{"formula": "the gas-phase ion-pair formation e⁻ + PH2Me → PH2⁻ + CH3⁺ + e⁻", "xc": "CCSD(T)//ωB97X-D3(BJ)", "remark": "not checked against measurements", "reaction threshold energy from thermochemistry at 0 K [eV]": 11.57}
{"formula": "gas-phase elimination of the NH2⁻ anion from Hf(NH2)3⁻ to leave Hf(NH2)2", "xc": "ωB97M-V//ωB97X-D3(BJ)", "remark": "not checked against measurements; the spin-orbit correction may lower a closed shell slightly too much", "fragmentation energy at 0 K [eV]": 3.78}
{"formula": "amorphous In-Ga oxide (In:Ga = 1:1)", "case": "O atom (bonded to 1 In and 2 Ga; to 2 In and 2 Ga without the defect; 2.47 Å from the defect) at an O vacancy holding two H (charge 0; as two H on metals; the missing O was bonded to 1 In and 2 Ga; nearest metals Ga at 1.8 Å, In at 2.1 Å, Ga at 2.9 Å, Ga at 3.0 Å and Ga at 3.3 Å)", "xc": "r2SCAN meta-GGA", "remark": "such values missed their lab check; a learned potential made the glass; includes a lasting rearrangement of the glass", "¹⁷O NMR quadrupolar coupling parameter C_Q [MHz]": 5.28, "asymmetry ηQ of the quadrupole coupling tensor": 0.53}
{"formula": "cubic LiPdIn2", "sg": "No. 225", "case": "(110) single crystal, in-plane transport perpendicular to [1-10], fully diffuse surface scattering (p = 0)", "xc": "r2SCAN + a Boltzmann size-effect model", "remark": "not checked against measurements; its bulk resistivity comes from a calculation that missed its lab check", "electrical resistivity at T = 295 K for a square cross-section interconnect line with 5 nm width [uOhm cm]": 28.6, "electrical resistivity at T = 295 K for a square cross-section interconnect line with 10 nm width [uOhm cm]": 19.3, "electrical resistivity at T = 295 K for a square cross-section interconnect line with 20 nm width [uOhm cm]": 14.4}
{"formula": "(111) surface of iridium with 25% of its fcc hollows occupied by oxygen in a 2×2 superstructure", "case": "Cl atom (bonded to Al; one of 2 alike) of intact adsorbed AlCl3, adsorbate coverage of 0.98 per nm²", "xc": "PBEsol ΔSCF on r2SCAN+rVV10 geometries", "remark": "not checked against measurements", "Cl 2p3/2 XPS chemical shift referenced to Cl bonded to Al in the free AlCl3 molecule after addition of the adsorbate-free surface's work function [eV]": -2.41}
{"formula": "gas-phase fragmentation of the SnH anion to H⁻ and neutral Sn", "xc": "ωB97M-V//ωB97X-D3(BJ)", "remark": "not checked against measurements; an atom's spin-orbit lowering may be too small", "fragmentation energy at 0 K [eV]": 2.87}
{"formula": "monoclinic HfO2", "sg": "P21/c", "case": "Nb on Hf's site next to interstitial H, charge 0, C1 symmetry", "xc": "r2SCAN meta-GGA", "H-Nb bond distance at the defect site [Å]": 1.706, "total spin moment m_spin [μ_B]": 0}
{"formula": "gas-phase dissociative electron attachment e⁻ + GeCl3(NMe2) → GeCl3⁻ + NMe2", "xc": "PBE0-D3(BJ)//ωB97X-D3(BJ)", "remark": "not checked against measurements", "reaction threshold energy from thermochemistry at 0 K [eV]": -0.83}
{"formula": "rhombohedral BaTiO3", "sg": "R3m", "case": "interstitial F, in the growth that favours it most, with chemical potentials relative to the elements of -3.37 eV for F", "xc": "r2SCAN with HSE06 band edges", "remark": "a lower state may be missing; the guest may have taken a host atom's site; not checked against measurements", "formation energy (charge +2, Fermi level at VBM) [eV]": -0.01}
{"formula": "the reaction MoO(NH)(OH)Cl* → MoO(NH)Cl* + OH* on Mo/N-terminated β-Mo2N(001)", "xc": "rev-vdW-DF2", "Mo-O separation at the saddle point for the dissociating bond [Å]": 3.13, "magnitude of the TS imaginary frequency with the slab atoms held fixed [cm^-1]": 166, "q_ads(TS), net Bader charge [e]": -1.59, "zero-point energy correction to the forward activation energy [eV]": -0.04}
{"formula": "InGaZnO4 in the amorphous phase", "case": "O atom (bonded to 3 In; 2.75 Å from the defect) at an O vacancy holding one H (charge +1; as H on metal; the missing O was bonded to 1 In and 3 Ga; nearest metals Ga at 2.0 Å, Ga at 2.3 Å, Ga at 2.4 Å, In at 2.5 Å and Ga at 3.7 Å)", "xc": "HSE06 on r2SCAN geometries", "remark": "such values missed their lab check; a learned potential made the glass", "¹⁷O NMR quadrupolar coupling parameter C_Q [MHz]": 4.69}
{"formula": "amorphous Si3N4", "case": "reaction Si-N + NH3 → Si-NH2 + H-N of one molecule with one Si-N bond, at one 1.74 Å bond picked as typical, with the attacked Si bonded to 4 N, and the leaving N to 3 Si at angles of 109° and 130° to the bond, at the transition state", "xc": "r2SCAN+rVV10", "remark": "a learned potential made the glass; the attacked bond doesn't fully break; a higher saddle may lie on the way", "imaginary-mode wavenumber with the rest of the host held rigid [cm^-1]": 940, "interatomic distance from the attacked Si center to the leaving-group N [Å]": 1.92, "interatomic distance from the attacked Si center to the N of the reacting molecule [Å]": 1.85, "distance between the attacking molecule's nitrogen and the transferring hydrogen [Å]": 1.36, "distance d(N–H) between the leaving and transferred atoms [Å]": 1.19}
{"formula": "[In(C5HF6O2)(H2O)4]²⁺ complex in water", "case": "octahedral, singlet, ligand bound by 2 carbonyl O; ligand, in any protonation state: hexafluoroacetylacetonate", "xc": "B3LYP-D4/C-PCM with no outer waters", "shortest bond length from In to the ligand's carbonyl O [Å]": 2.159, "longest bond length from In to the ligand's carbonyl O [Å]": 2.166, "shortest In–O(aqua) bond length [Å]": 2.190, "maximum In–O distance to coordinated water [Å]": 2.209}
{"formula": "gaseous TiCl3(NHMe)⁺", "case": "doublet, cation of: trichloro(methylamido)titanium", "xc": "ωB97X-D3(BJ)", "remark": "the ion is at best metastable", "central atom–ligand distance d(Ti–Cl) [Å]": 2.121, "Ti–N interatomic distance [Å]": 2.062, "minimum bond angle θ(Cl–Ti–Cl) [°]": 114, "maximum Cl–Ti–Cl valence angle [°]": 115, "smallest Cl–Ti–N bond angle [°]": 103, "maximum Cl-Ti-N angle [°]": 106}
{"formula": "amorphous oxide with a metal composition of In:Ga:Zn = 4:2:3", "case": "O atom (bonded to 4 In; 3.94 Å from the defect) at an O vacancy (charge 0; the missing O was bonded to 3 In and 1 Zn; nearest metals In at 1.8 Å, Zn at 1.8 Å, In at 2.5 Å, In at 3.1 Å and Zn at 3.6 Å)", "xc": "HSE06 on r2SCAN geometries", "remark": "such values missed their lab check; a learned potential made the glass", "¹⁷O NMR quadrupolar coupling parameter C_Q [MHz]": 2.29}
{"formula": "OH-terminated α-cristobalite SiO2(101), 4.9 single SiOH/nm²", "case": "reaction O-WF5* + GeH4 → O-WHF4* + GeH3F (ligand swap with a co-reactant; following O-H* + WF6 → O-WF5* + HF; the grafted W is bonded to one O of the surface), in-plane supercell area 1.63 nm²", "xc": "r2SCAN+rVV10", "remark": "not checked against measurements", "E_ads of the unreacted molecule (negative = bound) [eV]": -0.28, "E(separated products) − E(separated reactants) [eV]": 1.34, "reaction energy for the lowest-energy site found, between separated reactants and separated products [eV]": 1.18, "energy of reaction from isolated reactants to adsorbed products, before any product desorbs [eV]": 0.54, "desorption energy of the gaseous product [eV]": 0.80}